- gas-phase dissociative ionization e⁻ + BCl2(hfac) → BCl2⁺ + hfac + 2 e⁻, hfac: hexafluoroacetylacetonato: r2SCAN-D4//ωB97X-D3(BJ) (remark: not checked against measurements) thermodynamic threshold energy at 0 K 12.74 eV
- CaF2 (space group Fm-3m), La on Ca's site next to a vacancy of Ca, in its lowest form at each charge: HSEsol (remark: not checked against measurements) defect relaxation volume for q = 0 15.2 Å^3
- the aqueous cleavage of the Al-O bond of Al(OH)F(H2O)-OAl(OH)2(H2O) (a cluster model of Al2O3) by HCl, 3 further explicit waters, etchant at 1 mol/L, its parts already together, a path on which the metal first binds the new group: PBE0-D3(BJ)/SMD//B3LYP-D4 (remark: this method missed its lab check; the metal has fewer neighbors than in many solids, so may react far more easily than its film; the metal may hold too few waters; ωB97M-V's barriers on metals are below measured ones; forms with a further bridge, which can be much lower, were left out) Gibbs free energy of activation ΔG‡ at 25 °C for the greatest climb from the reactants or any previously reached minimum 67.8 kJ/mol, lg(k/s⁻¹) per bond from Eyring theory at 25 °C and c(preassociated etchant) = 1 mol/L 0.9
- zinc-blende GaSb (space group F-43m), Ga on Sb's site next to a vacancy of Sb, in its lowest form at each charge: r²SCAN (remark: one charge would lose its carrier to a band; not checked against measurements) acceptor ionization energy (-/0) -0.07 eV, pressure coefficient of the (0/-1) transition level relative to the valence band maximum -2 meV/GPa, shift per unit pressure of the (0/-1) trap depth measured from the conduction band edge, EC − ET 144 meV/GPa
- SiOₓ glass (x = 1.5, simulated as Si₄₄O₆₆), reaction Si-O + NH3 → Si-NH2 + H-O of one molecule with one Si-O bond, at one 1.63 Å bond picked for a low transition state, with the attacked Si bonded to 3 O and 1 Si, and the leaving O to 2 Si at an angle of 157° to the bond: PBE0-D3(BJ) on r2SCAN+rVV10 geometries (remark: the glass is a bond-switching model; the highest of 2 saddles; a higher saddle may lie on the way) theoretical Eg(Γ) at the transition state 4.56 eV
- Nb2N (space group P-31m), F migration by the interstitial mechanism, in the fastest direction, within the (001) plane, under 1 bar each of HF and H2, as if the solution stayed dilute and no compound formed: r2SCAN + harmonic transition-state theory (remark: not checked against measurements; one hop wasn't confirmed by a DFT saddle, so a barrier may be higher) common logarithm of the permeability coefficient in atoms per metre per second at 100 °C -17.4, common logarithm of the permeability coefficient in atoms per metre per second at 400 °C -2.0, common logarithm of the permeability coefficient in atoms per metre per second at 800 °C 5.2
- bare Ir(111), surface Ir atom (bonded to 9 Ir, and to N of the adsorbate; 0.1 Å above the adsorbate-free surface's top heavy atom) beside intact adsorbed MeNH2, coverage 0.98 per nm²: r2SCAN on r2SCAN+rVV10 geometries Ir Bader charge (ground state) 0.12 e, Bader charge on Ir in the core-hole state, including the charge of the hole -0.04 e
- orthorhombic TiSi₂ (space group Cmcm, #63), Au diffusion via vacancies, on Si's site, paired with a vacancy of Si, axes a < c < b: optB86b-vdW on r2SCAN geometries (remark: not checked against measurements; activation energies built on it missed their lab check) activation energy for migration within the (010) plane 0.91 eV, upper bound on the migration barrier for three-dimensional diffusion 2.24 eV, highest saddle-point energy for solute jumps, relative to the most stable solute–vacancy pair 0.91 eV